DFT results

| crystal | system | functional | remark | result |
|---|---|---|---|---|
| isolated slab with 5 metal-atom layers built from bulk P21/c Hf₀.₅Zr₀.₅O₂ in the (111) orientation | Hf and Zr on alternating planes, each surface covered with 3 H₂O per 49 Å² cell | r²SCAN+rVV10 | not checked against measurements; sensitive to the arrangement of H | magnitude of the difference between its faces' vacuum levels 0.04 eV; change in ionisation energy from the bare film (from the bulk band edge, mean of both faces) -0.57 eV |
| a free-standing (100) film of 6 cation layers cut from antipolar orthorhombic (Pbca) HfO2 | indexed on a 10.0 × 5.2 × 5.0 Å cell, with 3 H2O taken up on each face per 26 Å² cell | PBEsol on r²SCAN+rVV10 geometries | not checked against measurements; some molecules are loosely bound and turn easily; sensitive to the arrangement of H | magnitude of the difference between its faces' vacuum levels 0.00 eV |
| T-phase (P42/nmc) ZrO₂ (001) film with 6 layers of metal ions and vacuum on both sides | indexed in a 3.6 × 3.6 × 5.2 Å basis, double-sided H₂O adsorption, 1 per side per 26 Å² cell | HSE06 on r²SCAN+rVV10 geometries | not checked against measurements; the film left that phase as it relaxed, and what it became depends on the search; sensitive to the arrangement of H | magnitude of the difference between its faces' vacuum levels 0.00 eV |